Simulation summary

amorphous-phase InGaZnO4, O atom (bonded to 2 In and 1 Ga; 3.72 Å from the defect) at an O vacancy holding one H (charge +1; as H on metal; the missing O was bonded to 2 In, 1 Ga and 1 Zn; nearest metals In at 2.0 Å, Zn at 2.1 Å, Ga at 2.2 Å, In at 2.8 Å and Zn at 3.2 Å) by r2SCAN meta-GGA (remark: not checked against measurements; a learned potential made the glass; without the cell's charged background, about 0.2 eV higher per unit of positive charge; with the core hole its sign may differ) => initial-state contribution to the O 1s binding energy shift from the average over O atoms in the defect-free film 0.16 eV, ΔEB(O 1s, initial state) with respect to the same site in the defect-free cell 0.05 eV